Formula & System & Functional & Remark & Quadrupole coupling C_Q of ¹¹⁵In [MHz] \\
\hline
low-density a-InGaZnO$_4$ (ρ = 4.75 g/cm³) & In atom (bonded to 6 O; 3.72 Å from the defect) at interstitial H (charge -1; as a hydroxyl; nearest metals Zn at 2.4 Å, Zn at 2.4 Å, Zn at 2.5 Å, Zn at 2.5 Å and Ga at 2.6 Å) & HSE06 on r²SCAN geometries & such values missed their lab check, which had only other elements; a learned potential made the glass; it may ionize in a larger cell; metals trap two of the electrons, and in HSE06 such forms are almost never as stable as charge +1 & 243 \\